r²SCAN predicts that rhombohedral ordered Na0.5Cs0.5CaCl3 (R3) (on the lattice of NaSr2CsCl6) has a theoretical band gap of 5.69 eV.
PBEsol gives cubic SnTe (+1% uniaxial strain along [110]) a theoretical band gap of 0.00 eV. In experiments on unstrained SnTe (NaCl type, Fm-3m), the band gap is 0.18 eV (at L).
SCAN0 predicts that Ba3HfZr2O9 (P-3m1) (+3.38% shear strain between [0001] and [11-20]) has a theoretical band gap of 5.82 eV.
r²SCAN predicts that cubic Sr3PBr3 (Pm-3m) has a theoretical band gap of 1.84 eV.
MS1 gives tetragonal AlGe2Sb (I-42d) (-0.8% biaxial strain in the (001) plane) a theoretical band gap of 0.56 eV.
PBE0 predicts that trigonal ordered Mg0.5Zn0.5O (P-3m1) has a theoretical band gap of 4.44 eV. In experiments on Mg0.5Zn0.5O (alloy), the band gap is 4.5 eV (film, metastable solid solution).
HSE06 predicts that tetragonal BeHg4Te5 (I-4) has a theoretical band gap of 0.65 eV.
QSGW gives SiSe2 (Ibam) (at 6 GPa) a theoretical band gap of 2.61 eV. In experiments on SiSe2 (phase not stated) at ambient pressure, the band gap is 2.4 eV.
HSE06 predicts that hexagonal ordered Fr3OI0.5Br0.5 (P-6m2) has a theoretical band gap of 2.34 eV.
PBEsol predicts that monoclinic Pt2Si2S3O3 (Cm) has a theoretical band gap of 1.04 eV.
rVV10 gives trigonal HfSn3S3Se5 (P3m1) a theoretical band gap of 0.41 eV.
HISS gives tetragonal CaLa2CSn (P4/mmm) a theoretical band gap of 0.00 eV.